Sb2Se2Te (R3m), +2% biaxial strain in the (0001) plane, other dimensions held by HSE06 (remark: doubtful: the step to a band edge, which was taken from another method's bands, may not hold here) => computed VBM–CBM gap 0.3 eV
ScGaAl2O6 (R3) by MACE-MPA-0 (machine-learned potential) => second-order elastic constant C44 90.36 GPa, ν_H 0.289, polycrystalline longitudinal sound velocity 8.597 km s⁻¹, aggregate shear-wave velocity V_S 4.687 km s⁻¹, Θ_D (elastic) 727.4 K
Li2TaAsO6 (R3) by MACE-MPA-0 (machine-learned potential) => isotropic shear modulus μ (Hill approximation) 110.0 GPa, Young's modulus (Voigt–Reuss–Hill average) 264.2 GPa, second-order elastic constant C11 275.1 GPa, second-order elastic constant C12 50.87 GPa, second-order elastic constant C13 96.29 GPa, second-order elastic constant C33 294.0 GPa
Zn6S5Te (P3m1) by revPBE => computed VBM–CBM gap 0.3 eV